Simulation summary

tetragonal Al4CuIr (No. 97), Cu-site Zn, 1 out of 4 by DFT (PBE) => electronic density of states near the Fermi level (within about 0.4 eV) 0.406 states/eV per atom
CrOCl (Pmmn), sheet, 1 layer by r2SCAN+rVV10 => valence band maximum below the vacuum level 6.44 eV
Sn4S5TeSe2 (Cm) by SevenNet-l3i5 (machine-learned potential) => E_form -0.32 eV per atom
GeSi3O8 (P2/m), N substituting for O (site 4 of 4), 12.5% N by DFT (PBE) => total magnetic moment per cell 1 μ_B, largest on-site spin moment 0.557 μ_B
monoclinic GeSi5N8 (No. 6), neutral N self-interstitial, supercell of 28 atoms by hybrid DFT (HSE06) => calculated HOMO-LUMO energy gap ΔEHL 2.894 eV, total magnetic moment per cell 1 μ_B, largest on-site spin moment 0.591 μ_B
body-centered tetragonal In(100) surface, film 15.4 angstroms in thickness by DFT (PBEsol) (remark: doubtful) => electronic density of states near the Fermi level (within about 0.2 eV) 0.384 states/eV per atom
InI (Cmcm), (010) surface, 18.6 Å film by HSE06@PBE => calculated energy gap 1.92 eV
NbV4Si3 (I4/mcm) by PET-MAD-S 1.6 (machine-learned potential) => E_form -0.55 eV per atom
hexagonal-diamond Ge (P63/mmc), neutral Ge interstitial, 48-atom cell by DFT (PBEsol) (remark: doubtful) => total magnetic moment per cell 0.464 μ_B, largest on-site spin moment 0.073 μ_B
rhombohedral AlRu (No. 166), Al-site Sn, -1.5% (111) epitaxial strain, dopant fraction 1/16 by SevenNet-l3i5 (machine-learned potential) => substitution energy 1.55 eV
rhombohedral ZnCdO2(11-20) surface (No. 160), film 8.3 angstroms in thickness by DFT (LDA) => average nearest-neighbor distance 1.947 Å, separation of the film's two opposite outermost atomic planes 7.054 Å, minimum nearest-neighbour distance 1.833 Å
AlCaSi, (11-20) slab, with a thickness of about 10 Å, orientation given in the ordered crystal's own axes by MS2 => work function 4.29 eV
Co3ZnSi5 (P3m1) by WC => electronic density of states near the Fermi level (within about 0.2 eV) 0.487 states/eV per atom
orthorhombic VHfO4(010) surface (No. 65), film 13.3 angstroms in thickness by DFT (PBE) => largest on-site spin moment 1.171 μ_B
orthorhombic MoWNb(010) surface (No. 42), film 6.8 angstroms in thickness by DFT (r2SCAN) => surface energy per unit area 3.06 J/m2
monoclinic PbHf2Si3N8 (No. 6) by DFT (PBE) => average distance d_avg from Pb to the 4 nearest atoms 2.158 Å, average distance d_avg from Hf to the 4 nearest atoms 2.040 Å
orthorhombic ZnHg2Te3(010) surface (No. 44), film 20.6 angstroms in thickness by hybrid DFT (HSE06) => EA 4.34 eV
orthorhombic BIn3Sb2As2 (No. 38) by PET-OMAD-S (machine-learned potential) => cell volume per atom 26.8 Å3/atom
monoclinic NbHfN2(010) surface (No. 12), film 7.7 angstroms in thickness by PW91 => work function 3.53 eV
orthorhombic MnLaSi2 (No. 63), neutral Si monovacancy (3-fold site), supercell of 32 atoms by LAK => electronic density of states near the Fermi level (within about 0.4 eV) 0.529 states/eV per atom, spin polarisation near the Fermi level -9.86 %, total magnetic moment per cell 24.99 μ_B, largest on-site spin moment 3.281 μ_B
Ba3SrSi8 (R32), Zn substituting for Si (site 2 of 2), 1 in 16 by DFT (PBEsol) => substitution energy 0.16 eV
orthorhombic Al2GaN3 (No. 36), neutral N monovacancy (next to 4 Al), supercell size: 24 atoms, reference: pure elements by DFT (PBE) => energy of formation 5.60 eV
monoclinic ReMo4(100) surface (No. 12), film 19.1 angstroms in thickness by DFT (PBE) => electronic density of states near the Fermi level (within about 0.2 eV) 0.837 states/eV per atom
β-brass (ZnCu), (110) face, film 6.3 angstroms in thickness by DFT (LDA) (remark: doubtful) => electronic density of states near the Fermi level (within about 0.2 eV) 0.307 states/eV per atom
monoclinic Ca4PAsI2 (No. 12) by DFT (PBE) => lattice parameter a 15.20 Å, length of lattice vector b 4.355 Å, lattice parameter c 7.548 Å, ρ 3.504 g cm⁻³, average nearest-neighbor distance 3.003 Å, average distance d_avg from As to the 6 nearest atoms 2.918 Å
monoclinic SnGa2Cd3O8 (No. 8), O-site N (site 4 of 8), with 6.25% nitrogen by DFT (LDA) => calculated HOMO-LUMO energy gap ΔEHL 0.000 eV
HfSnO4 (Pmma) by DFT (PBEsol) => calculated energy gap 2.89 eV
trigonal Al2LaGe2 (No. 164), Ge-site Sb, 1 out of 12 by DFT (PBEsol) => electronic density of states near the Fermi level (within about 0.4 eV) 0.367 states/eV per atom
KCsBr2, (11-20) slab, ~7 Å thick, outermost Cs replaced by Tl by DFT (r2SCAN) => valence band maximum below the vacuum level 5.92 eV
rhombohedral Ge4Si3C(11-20) surface (No. 160), film 9.4 angstroms in thickness by PET-OMat-S (machine-learned potential) => surface energy per unit area 0.53 J/m2
Pd3PtGe2Si2 (Pm) by DFT (PBEsol) => electronic density of states near the Fermi level (within about 0.4 eV) 0.262 states/eV per atom, mixing energy relative to Pt2GeSi and Pd2GeSi in the Pmc21 structure -11.58 meV atom⁻¹
trigonal SnHgSe3 (No. 156), 2D sheet, 2-layer stack by PBE+D3(BJ) => average nearest-neighbor distance 2.722 Å, distance between the outermost atomic planes 15.86 Å, mean interlayer spacing ⟨d⟩ 9.296 Å